We ran an independent-particle absorption spectrum (r2SCAN, shifted to HSE06's gap) on orthorhombic NaCuHfSe3 (Cmcm, No. 63) (gap: HSE06, wavelength: 589, thickness: 500) and found that its theoretical height of the onset of absorption above the band gap is 0.06 eV, its refractive index at 589 nm is 3.26 and its birefringence at 589 nm is 0.787.
We ran an independent-particle absorption spectrum (r2SCAN, shifted to G0W0's gap) on tetragonal KNaB10C2 (I4mm, No. 107) (gap: G0W0, wavelength: 1550, thickness: 500) and found that its theoretical height of the onset of absorption above the band gap is 1.82 eV, its refractive index at 1550 nm is 2.36 and its birefringence at 1550 nm is 0.065.
When rhombohedral lithium metavanadate (R3c, No. 161) (gap: own, wavelength: 589, thickness: 500) is calculated with r2SCAN+rVV10, the theoretical height of the onset of absorption above the band gap is 0.28 eV, the refractive index at 589 nm is 2.85 and the birefringence at 589 nm is 0.492.
When Na3AuTe2 (R-3c) (gap: own, wavelength: 589, thickness: 500) is calculated with r2SCAN+rVV10, the theoretical height of the onset of absorption above the band gap is 0.35 eV, the theoretical Kane energy of the transition across the least direct gap is 0.00 eV, the spread of the onset of absorption between polarisations is 0.32 eV, the absorption coefficient at 589 nm is 0.00 per μm, the limiting solar efficiency of a film 500 nm thick is 7.3 % and the refractive index at 589 nm is 2.71.